clean Mo(110), Ti atom (in Br4Ti; bonded to 4 Br, and to 4 Mo of the surface) of reacted TiBr4 (split into Br2Ti (on Mo) and 2 × Br (on Mo)), coverage 0.89 × 10¹⁴ cm⁻²
functional: r2SCAN+rVV10
remark: other products may be lower
smallest bond length d(Ti–Br): 2.50 Å
longest Ti–Br bond length: 3.19 Å
shortest Ti–Mo bond length to the surface: 2.61 Å
Ti-Mo bond length to surface (max): 2.98 Å
vertical position with respect to the top non-H surface atom prior to adsorption: 2.1 Å